First-principles data

With r2SCAN + spin-orbit coupling, we obtain for hole-type charge carriers in LaMgB₃O₇ (#67) a highest power factor over relaxation time (300 K) of 14 ×10¹⁰ W/(m K² s), a highest power factor over relaxation time (600 K) of 22 ×10¹⁰ W/(m K² s) and a highest power factor over relaxation time (900 K) of 24 ×10¹⁰ W/(m K² s).